Calculated properties

| crystal | space group | theory | incompressibility [GPa] |
|---|---|---|---|
| ordered Ga0.5Al0.5P | R3m, rhombohedral | DFT-r2SCAN | 89 |
| SrMgO2 | Pnma, orthorhombic | DFT-r2SCAN | 66 |